clean (0001)-oriented α-Al2O3 surface, Cl atom (bonded to Si, and to Al of the surface) of intact adsorbed SiMe3Cl, adsorption density 0.73 nm⁻² by HSE06 ΔSCF on r²SCAN+rVV10 geometries (remark: not checked against measurements; at best metastable, as a reacted form is lower) → chemical shift ΔEb of the Cl 2p3/2 photoelectron line against Si-bonded Cl in trimethylsilyl chloride vapour 0.66 eV
gas-phase DEA reaction MoH(CO)3 + e⁻ → Mo(CO)3 + H⁻ by B2GP-PLYP-D3(BJ)//ωB97X-D3(BJ) (remark: not checked against measurements) → thermochemical reaction threshold ΔE(0 K) 1.00 eV
scandium–indium neutral-atom pair in isolation, lowest-energy electronic solution found by scalar-relativistic r²SCAN → highest occupied molecular orbital energy at a separation of 1.3 Å -3.83 eV, highest occupied molecular orbital energy at a separation of 1.4 Å -3.81 eV, highest occupied molecular orbital energy at a separation of 1.5 Å -3.78 eV, highest occupied molecular orbital energy at a separation of 1.6 Å -3.73 eV, highest occupied molecular orbital energy at a separation of 1.8 Å -3.73 eV, highest occupied molecular orbital energy at a separation of 2 Å -3.50 eV
gas-phase reaction W(iBu)Cl5 → WCl5 + iBu by a collision-limit estimate on PBE0-D3(BJ) (remark: not checked against measurements; spin-orbit coupling is treated only roughly) → log10 of an upper bound on the high-pressure rate constant in s⁻¹ at 200 °C 10.7, log10 of an upper bound on the high-pressure rate constant in s⁻¹ at 300 °C 12.4
W (Im-3m), free-standing 0.22 nm thick (110) film, 1 atomic layer, 300 K, current along [001] by PBEsol + non-self-consistent spin-orbit coupling on rescaled r²SCAN geometries (remark: not checked against measurements) → width-normalised ballistic conductance for a chemical potential shift of -0.2 eV 8.96 G₀/nm, width-normalised ballistic conductance for a chemical potential shift of -0.1 eV 9.13 G₀/nm, width-normalised ballistic conductance for a chemical potential shift of +0.1 eV 9.25 G₀/nm, width-normalised ballistic conductance for a chemical potential shift of +0.2 eV 9.17 G₀/nm
L12 TaRh3 (No. 221) by DFT-PBEsol (remark: not checked against measurements) → λ 0.225, transport lambda from the Eliashberg transport spectral function, 2∫α²_trF(ω)/ω dω 0.229, logarithmic average phonon frequency ω_log 21.3 meV
non-crystalline SiO2 carrying 4.1 Si-CH3 terminations per nm² of surface, Al atom (bonded to O and 2 C, and to O of the surface) of intact adsorbed AlMe2(OiPr), adsorption density 0.69 nm⁻² by r²SCAN ΔSCF on r²SCAN+rVV10 geometries (remark: its lab check passed, but had no case like this; one small patch, and a learned potential made the glass; its calibration, in a metal, may not carry over) → Al 2p3/2 core-level binding energy (CLBE, from the surface's pre-adsorption vacuum level, aligned to one measured peak) 78.54 eV
gas-phase silyl group transfer between CuCl and Si2Cl6 producing Cu(SiCl3) and SiCl4 by PW6B95-D3(BJ)//ωB97X-D3(BJ) (remark: not checked against measurements) → enthalpy of reaction at 298 K -41.4 kJ/mol
bare Ru(0001), Si atom (bonded to N and 3 C) of intact adsorbed SiMe3(NEt2), coverage 0.99 per nm² by r²SCAN ΔSCF on r²SCAN+rVV10 geometries (remark: not checked against measurements; the hole is probably overscreened in this small cell) → core-level Si 2p3/2 binding-energy shift (relative to Si bonded to N and 3 C in gaseous SiMe3(NEt2), after adding the adsorbate-free surface's work function) 0.42 eV, final-state (screening) part of the Si 2p3/2 shift (relative to Si bonded to N and 3 C in gaseous SiMe3(NEt2), after adding the adsorbate-free surface's work function) -1.79 eV
SiCl4 adsorbed on hydroxylated monoclinic HfO2(001), with 7.6 bridging OH per nm², coverage 0.95 per nm², intact by RPA+rSE@PBEsol//r²SCAN+rVV10 (remark: not checked against measurements) → adsorption energy E_ads (negative = exothermic) -1.68 eV
TiSi2(s) growth from the gas-phase reactants TiBr4 + 2 SiCl4 + 6 H2 with 4 HBr and 8 HCl as gaseous by-products by r²SCAN+rVV10//rev-vdW-DF2 (remark: this method missed its lab check, putting depositions too far uphill) → ΔE_rxn (electronic) 9.78 eV, Gibbs free energy of reaction at 200 °C and 1 bar partial pressure of each gas 7.44 eV, Gibbs free energy of reaction at 300 °C and 1 bar partial pressure of each gas 6.96 eV, Gibbs free energy of reaction at 400 °C and 1 bar partial pressure of each gas 6.49 eV
Al in place of Zn at the 180° domain wall on (10-10) in wurtzite ZnO, the zigzag inversion boundary IDB*, charge +1, one defect per 201 Å² of wall by HSE06 on r²SCAN+rVV10 geometries (remark: not checked against measurements; uncorrected for its images' field, which can attract the wall) → Eb to the domain wall (positive if attractive) 0.117 eV, magnitude of the energy change of the defect from one domain to the other 0.003 eV